Simulation summary

Q: What does LDA give for Bi₂AsS₂ (space group C2/m)?
A: The calculated smallest direct gap is 0.257 eV.

Q: What does SevenNet-0 (machine-learned potential) give for Mo₂V₃Nb₂ (space group R-3m)?
A: The volume is 16 Å³/atom.

Task: estimate the MS1 result for a Mg₂STe(110) slab (space group I-42d) (10.7 Å thin film).
Answer: ionization energy 5.9 eV

Q: What does HSE give for a TaCsSBr₄(100) slab (space group C2) (16.9 Å thin film)?
A: The calculated smallest direct gap is 3.178 eV.

Task: estimate the r²SCAN result for a CuCoTi₆(100) slab (space group I4/mmm) (10.5 Å thin film).
Answer: density of states within about 0.2 eV of the Fermi level 1.122 states/eV per atom

Task: estimate the r²SCAN result for NiCo₃Fe₁₂ (space group Pm-3m).
Answer: energy of mixing from Fe3Co and Fe3Ni in the Fm-3m structure -6.758 meV/atom, Poisson's ratio (Hill average) 0.278, longitudinal speed of sound in a polycrystal 6.231 km/s, transverse speed of sound in a polycrystal 3.453 km/s and elastic Debye temperature 507.8 K

Task: estimate the LDA result for the (110) surface of anatase-type ZrO2 (space group I41/amd) (7.1 Å film).
Answer: electron affinity 3.1 eV
As measured, ZrO2 (phase not stated) has an electron affinity of 2.5 eV.

Task: estimate the r²SCAN+rVV10+SOC result for a η-Sn₄Au(010) slab (space group Ccce) (17.6 Å thin film) (remark: doubtful: it includes the strain energy of another functional's geometry).
Answer: surface energy 0.6 J/m2

Q: What does HISS give for Ni substituting for Mo in gamma-MoC (space group P-6m2) (1 in 18)?
A: The density of states within about 0.4 eV of the Fermi level is 0.188 states/eV per atom.

Task: estimate the MACE-MPA-0 (machine-learned potential) result for LaScTa2O8 (space group P2).
Answer: formation energy -3.4 eV/atom

Q: What does GGA-PBEsol give for Al₂GaCuRh₂Hf₃ (space group Amm2)?
A: The lowest optical phonon at the zone centre (negative if imaginary) is 97.03 cm⁻¹.

Task: estimate the SCAN+rVV10 result for a ScRbO₂(110) slab (space group I-42d) (10.5 Å thin film) (remark: doubtful: it includes the strain energy of another functional's geometry).
Answer: surface energy 1.1 J/m2

Task: estimate the r²SCAN result for a neutral missing O atom in PtScRa₂O₆ (space group Fm-3m) (40-atom supercell).
Answer: density of states within about 0.4 eV of the Fermi level 0.521 states/eV per atom

Task: estimate the GGA-PBEsol result for Ti₄CN₂ (space group P1).
Answer: formation energy -1.4 eV/atom

Q: What does r²SCAN+rVV10 give for Ni₅Pt₂Fe₂Mn (space group C2/m)?
A: The density of states within about 0.4 eV of the Fermi level is 0.557 states/eV per atom, the spin polarisation near the Fermi level is -46.91 % and the largest spin moment on one atom is 3.712 μB.

Q: What does PET-OMat-S (machine-learned potential) give for NiIrY₂ (space group P2₁/m)?
A: The lowest optical phonon at the zone centre (negative if imaginary) is 65.11 cm⁻¹.

Q: What does GGA-PBEsol give for Nb replacing Ti in Mo₄W₂TaTi (space group R-3m) (25% Nb substitution)?
A: The density of states within about 0.4 eV of the Fermi level is 0.586 states/eV per atom.

Task: estimate the SCAN result for In₃Pd (space group Cmcm).
Answer: density of states within about 0.4 eV of the Fermi level 0.322 states/eV per atom

Q: What does r²SCAN give for Cs3Rb3Bi2 (space group P3m1) (remark: without LO-TO splitting)?
A: The highest zone-center phonon frequency is 79 cm-1.

Q: What does HSE give for a Ni₂Se₃(10-11) slab (space group R-3c) (7.5 Å thin film)?
A: The calculated band gap is 0.0 eV.

Q: What does r²SCAN give for Co replacing Ru (16-fold site) in Ru₄Cr₉ (space group R-3m) (1 out of 16)?
A: The lattice constant a is 4.629 Å, the lattice constant c is 25.36 Å, the mean distance from the doped site to its 16 nearest neighbours is 2.732 Å and the change in volume per atom is -0.426 %.

Q: What does MACE-MPA-0 (machine-learned potential) give for Fe₃W₂Si (space group P6₃/mmc)?
A: The elastic constant C44 is 109.7 GPa, the Poisson's ratio (Hill average) is 0.338, the longitudinal speed of sound in a polycrystal is 6.361 km/s, the transverse speed of sound in a polycrystal is 3.149 km/s and the elastic Debye temperature is 454.9 K.

Q: What does GGA-PBEsol give for PbCd2ZnSe4 (space group Cm)?
A: The calculated smallest direct gap is 0.974 eV.

Task: estimate the HSE result for the (010) surface of CdHg2S3 (space group Imm2) (12.4 Å film).
Answer: calculated band gap 1.6 eV